First-principles data

At the DFT (r2SCAN) level, the 197Au Mössbauer spectrum of BaSrAuGeSi2 (Fmmm) shows an Au quadrupole splitting of 4.19 mm/s, a Vzz(Au) of 39.1 ×10²¹ V/m² and a ηQ(Au) of 0.24.
At the HSE06 + spin-orbit coupling level, ZrTl2S3 (No. 11) shows a ni(600 K) of 1.9e+14 per cm³.